DFT-r2SCAN run on Y3ScAl4Ge4 (space group Cm, monoclinic) finished: mean separation ⟨d⟩ between scandium and its 9 closest neighbors = 3.004 Å, mean separation ⟨d⟩ between yttrium and its 9 closest neighbors = 3.058 Å